Compound  Symmetry  Theory  Remark  Result
monoclinic O7 Sc5  C2/m, #12  r²SCAN  metallic, and in good metals electrons carry most of the heat  electronic thermal conductivity by Wiedemann Franz at 300 K 13 W/(m K); bulk over shear modulus 2.06; longitudinal sound speed 8.63 km/s; transverse sound speed 4.69 km/s; mean sound speed 5.23 km/s; Debye temperature 702 K; minimum lattice thermal conductivity 2.0 W/(m K)
tetragonal Ga2 Pd1 Pt1 Sr1  P4/nmm, #129  r²SCAN  -  nearest neighbours (Pt–Ga) 2.54 Å; nearest neighbours (Pd–Ga) 2.55 Å; nearest neighbours (Sr–Pt) 3.34 Å
monoclinic Au1 O1 S1 Sb1  P21, #4  HSE  -  calculated band gap 2.79 eV
C10H12CdCl2CuN4O7  P-1  r²SCAN+rVV10  -  site moments (Cu) 0.67 μB
orthorhombic indium niobate  Cmcm, #63  r²SCAN  -  mean Bader basin volume (In) 11.6 Å³; mean Bader basin volume (Nb) 11.8 Å³; mean Bader basin volume (O) 16.3 Å³
trigonal Ba1 F6 Sr1 V1  P-31c, #163  r²SCAN+U  -  calculated band gap 2.08 eV
monoclinic Ba1 Se4 Si1 Sn1  P21/m, #11  r²SCAN+rVV10  -  electrons per atom (filled shells, Se 4p) 4.8; band centre from the valence band top (filled shells, Se 4p) -2.17 eV
rhombohedral I1 O12 Y6  R-3, #148  r²SCAN  -  mean Bader charge (Y) 2.24 e; mean Bader charge (I) 2.95 e; mean Bader charge (O) -1.37 e
tetragonal Hf1 Ni2 Y1  P4/mmm, #123  r²SCAN  -  interband ε2 (3 eV) 11; interband ε2 (5 eV) 11
tetragonal Ag2 Mg2 Sr1  I4/mmm, #139  r²SCAN  -  reflectance (450 nm) 79 %; reflectance (550 nm) 85 %; reflectance (633 nm) 87 %; reflectance (650 nm) 87 %
Sr6Pt(CN2)2N3  P21212  r²SCAN  -  energy of formation -0.88 eV per atom
La3Zn2Al3  Cmcm  r²SCAN  -  electrons per atom (filled shells, Al 3p) 2.4; band centre from the Fermi level (filled shells, Al 3p) -1.80 eV
La2Ir2Al  Immm  r²SCAN  -  mean interband ε2 from 800 to 2500 nm 33
orthorhombic Ag2 Ba3 In9  Immm, #71  r²SCAN  -  permittivity at 633 nm (ε1) -5.2; permittivity at 633 nm (ε2) 26
trigonal In1 Pd1 Pt1 Y1  P-3m1, #164  r²SCAN  -  shear modulus 37.3 GPa; Young's modulus 101 GPa; Poisson ratio 0.36; density 10.4 g/cm³; hydrostatic bulk modulus 119 GPa; universal anisotropy index 0.07
SrAg2MgCl6  R3  r²SCAN+rVV10  -  mean Bader charge (Ag) 0.61 e; mean Bader charge (Sr) 1.63 e; mean Bader charge (Mg) 1.74 e; mean Bader charge (Cl) -0.77 e